polar orthorhombic (Pca21) ZrO2 with Al on 3.12% of the cation sites and H on 1.56% of the anion sites (stress-free, one quasi-random Zr31AlO63H cell, uniform polarization reversal through the tetragonal structure) was studied in HSE06 on r2SCAN+rVV10 geometries, where its calculated energy gap (at the transition state) equals 5.54 eV.
monolayer GaSe on a polar monolayer of CuBiP2Se6 (√3×√3 on 1×1 cells, rotated by 30°, the polar layer strained to fit, the polar layer's dipole away from GaSe, which lies on its side without the Cu) was studied in rev-vdW-DF2 (remark: not checked against measurements), where its calculated energy gap equals 1.09 eV.
single-layer GaSe-structured AlS atop a polar single layer of α-In2Se3-structured Ga2S3 (1×1 AlS (GaSe type) cell on 1×1 polar-layer cell, polar layer strained to fit, P pointing away from AlS, which is on the polar layer's sixfold side) was studied in HSE06 on r2SCAN+rVV10 geometries (remark: not checked against measurements), where its calculated energy gap equals 1.99 eV.
Within HSE06 on r2SCAN+rVV10 geometries, P21/c Hf0.5Zr0.5O2 (on a (011) polar-phase template at -1% epitaxial strain, in its own energetically favored orientation, one Hf16Zr16O64 quasirandom configuration) (remark: not checked against measurements) is found to have a calculated energy gap of 5.64 eV.
Within HSE06, monoclinic (P21/c) HfO2 with Mg on 6.25% of the cation sites and W on 6.25% of the cation sites (stress-free, one quasi-random Hf28Mg2W2O64 cell) (remark: not checked against measurements) is found to have a calculated energy gap (counting any defect levels) of 3.95 eV.
Within r2SCAN, NaCl-type AlN with 12.5% Be and 12.5% Ti substitution on the cation sublattice (stress-free, Al36Be6Ti6N48 SQS supercell, one configuration) (remark: the same calculation in HSE06 missed its lab check) is found to have a calculated energy gap (counting any defect levels) of 1.64 eV.
Within LDA, polar orthorhombic (Pca21) HfO2 with Sc on 12.5% of the cation sites and compensating vacancies on 3.12% of the O sites (clamped to the polar phase's (111) plane at 0% biaxial strain, in its own lowest orientation, one quasi-random Hf28Sc4O62 cell) (remark: not checked against measurements) is found to have a calculated energy gap (counting any defect levels) of 3.79 eV.
a single layer of NbOI2-type ZrOF2 (energy-minimized from a polar starting model) was studied in r2SCAN+rVV10 (remark: not checked against measurements; it has no polar well; another form is lower than the polar one), where its calculated energy gap equals 4.00 eV.